Computed values

bare C54-phase TiSi₂(001), surface Si atom (bonded to Si and 4 Ti, and to B of the adsorbate; 0.2 Å below the adsorbate-free surface's top heavy atom) beside intact adsorbed BMe3, coverage 0.64 × 10¹⁴ cm⁻² by r2SCAN+rVV10 (remark: the thin slab distorts; the surface is metastable, as it has a lower form; a bond of the surface opens) => internuclear distance of the silicon-silicon bond 2.37 angstrom, minimum Si–Ti bond length 2.52 angstrom, length of the longest silicon–titanium bond 2.80 angstrom, Si–B bond length to the adsorbate 2.15 angstrom
Si0.5Ge0.5(100)-(2×1), with one Cl on each dimer atom, surface Si atom (bonded to Si and 2 Ge, and to C of the adsorbate; 2.0 Å below the adsorbate-free surface's top heavy atom) beside reacted MgCp2 (turned into C10H10ClMg (with Cl from the slab, on Cl and Si)), coverage 0.82 per nm² by r2SCAN+rVV10 (remark: one random arrangement of the alloy; other products may be lower) => internuclear distance of the silicon-silicon bond 2.37 angstrom, minimum Si–Ge bond length 2.40 angstrom, length of the longest silicon–germanium bond 2.49 angstrom, Si–C bond length to the adsorbate 1.84 angstrom